alpha-quartz SiO2, defect pair of a H interstitial and the Si vacancy, total magnetic moment 0 μB for q = -1 and 1 μB for q = -2 by r2SCAN (remark: a lower electronic state was found; one charge is never the lowest (negative U); one vibration describes it poorly; such values missed their lab check) → Huang Rhys factor (charge -1, from the geometry of charge -2) 44, effective phonon energy (charge -1, along the -1/-2 configuration coordinate) 44 meV, effective phonon energy (charge -2, along the -1/-2 configuration coordinate) 29 meV